DFT results

AgPdY2 (Amm2) / HSE06 / computed energy band gap: 0.00 eV
NaLi2N9 (C2/m) / HSE06 / computed energy band gap: 5.03 eV